Computed values

Formula, Symmetry, System, Functional, Remark, Result
SiC, "P63mc, hexagonal", "interstitial boron at the basal 30° Shockley partial with an silicon core, 4H polytype, Burgers vector 1/3⟨1-100⟩, line along ⟨11-20⟩, glide plane (0001), core structure: glide set, with its core atoms paired along the line, one defect per 12.3 Å of line", HSE06 on r2SCAN geometries, not checked against measurements, "most stable charge state (at the core, Fermi level at mid-gap) 1 e; most stable charge state (in the bulk, Fermi level at mid-gap) 1 e; transition level above the bulk valence band (+1/0, at the core) 2.41 eV; transition level above the bulk valence band (0/-1, at the core) 2.43 eV; transition level above the bulk valence band (+3/+2, in the bulk) 1.02 eV; transition level above the bulk valence band (+2/+1, in the bulk) 1.48 eV"
InP, F-43m, "Sn on In's site at the P core of the 90° Shockley partial, Burgers vector 1/6⟨112⟩, line along ⟨110⟩, glide plane (111), core structure: glide set, with the double-period reconstruction, one defect per 16.7 Å of line", HSE06 on r2SCAN geometries, not checked against measurements, "most stable charge state (at the core, Fermi level at mid-gap) 1 e; most stable charge state (in the bulk, Fermi level at mid-gap) 1 e"
a-SiO2 with one OH per six Si and one extra Rh atom, -, EF = Eg/2 above the VBM, HSE06 on r2SCAN geometries, not checked against measurements; the glass is a bond-switching model, most stable charge state 1 e
GaAs, "F-43m, cubic", "N substituting for As at the Ga core of the Lomer edge dislocation, Burgers vector 1/2⟨110⟩, line along ⟨110⟩, glide plane (001), core structure: 5/7 ring, one defect per 16.0 Å of line", HSE06 on r2SCAN geometries, not checked against measurements; the crystal between the cell's cores is strongly sheared, "most stable charge state (at the core, Fermi level 47% of the way up the gap) 0.00 e; most stable charge state (in the bulk, Fermi level 47% of the way up the gap) 0.00 e"
"interstitial Ge in phosphosilicate glass, one P to every eight Si", -, EF = Eg/2 above the VBM, DFT-r2SCAN, not checked against measurements; the glass is a bond-switching model; no lower charge was tried, most stable charge state 0.00 e
ZnO, "P63mc, hexagonal", "Na interstitial at the c-type screw TD, [0001] Burgers vector, [0001] line, energetically preferred core among those found, defect–defect distance along the line 10.4 Å", HSE06 on r2SCAN geometries, not checked against measurements, "most stable charge state (at the core, Fermi level at mid-gap) 1 e; most stable charge state (in the bulk, Fermi level at mid-gap) 1 e"